Simulation summary

HISS predicts that hexagonal Mn3Ta2Si (P6_3/mmc) has a D(E) averaged from about 0.4 eV below to about 0.4 eV above EF of 0.367 states/eV per atom, a spin polarisation near the Fermi level of -16.30 % and a maximum spin magnetic moment on a single atom of 2.839 μB.
GGA-PBEsol predicts that Al substituting for Hg in Cd2HgTe3 (Cc) (1 in 6) (remark: doubtful) has a substitutional energy of 0.00 eV.
r²SCAN gives tetragonal Cr5TiSi2 (P-4m2) a density ρ of 6.421 g/cm^3, an avg. NN distance rNN of 2.314 Å, an a-axis lattice constant of 4.554 Å, a lattice parameter c of 4.540 Å, an average distance from Ti to its 14 nearest neighbors of 2.653 Å and an average distance from Cr to its 14 nearest neighbors of 2.642 Å.
r2SCAN-L predicts that a neutral Hg vacancy (site 3 of 3) in CdHg2Te3 (Pmm2) (24-atom cell) has a computed largest spacing between adjacent energy levels near the Fermi level of 0.283 eV and a computed energy separation between the highest filled and lowest empty states of 0.000 eV.
HISS gives YFePdSi2 (I-4m2) a D(E) averaged from about 0.2 eV below to about 0.2 eV above EF of 0.220 states/eV per atom.
HISS gives the Ga_Zn defect (14-fold site) in tetragonal Zn4NiRh3 (P4/mmm) (with 25% gallium) a D(E) averaged from about 0.4 eV below to about 0.4 eV above EF of 0.248 states/eV per atom.
HSE gives the monoclinic PdCsTe(010) surface (C2/m) (4.6 Å thick film) a computed direct gap Eg,dir of 1.062 eV.
r²SCAN gives orthorhombic ZnRuNi5Hf (Amm2) a D(E) averaged from about 0.4 eV below to about 0.4 eV above EF of 1.000 states/eV per atom, a shear modulus (VRH average) of 51.18 GPa, a modulus of elasticity (Hill average) of 141.5 GPa, a ΔE_mix vs. P-6m2 HfNi6Zn and P-6m2 HfRu6Zn of 26.61 meV per atom, a Poisson's ratio from the Hill-averaged bulk and shear moduli of 0.382 and a longitudinal wave velocity of the polycrystalline aggregate of 5.006 km/s.
LDA gives the neutral Vac_Sb defect (site 5 of 6) in triclinic Al4GaInSb6 (P1) (24-atom supercell) (remark: doubtful) a cell spin magnetic moment of 0.000 μB and a maximum spin magnetic moment on a single atom of 0.000 μB.
GGA-PBEsol predicts that orthorhombic Ir2SrBa3O8 (Amm2) has a mean atomic volume of 14.7 Å3/atom.
GW (G0W0@r2SCAN) predicts that a neutral F vacancy in Li4HF3 (Pm-3m) (32-atom cell) has a computed largest spacing between adjacent energy levels near the Fermi level of 3.868 eV and a computed energy separation between the highest filled and lowest empty states of 3.865 eV.
HSE predicts that tetragonal PdV8 (I4/mmm) has a computed band gap Eg of 0.00 eV.
GGA-PBEsol predicts that trigonal CdPb2Se3 (P-3m1) has a θD from the mean sound velocity of 192.4 K.
r2SCAN+SOC predicts that NP-SnPdLa has a D(E) averaged from about 0.4 eV below to about 0.4 eV above EF of 0.661 states/eV per atom.
HSE predicts that a two-dimensional crystal of monoclinic HgPb2O2Cl2 (C2/m) (thickness of 2 layers) has an electron affinity χ of 3.04 eV.
r²SCAN gives a two-dimensional crystal of CdI2 a valence band maximum below the vacuum level of 6.70 eV.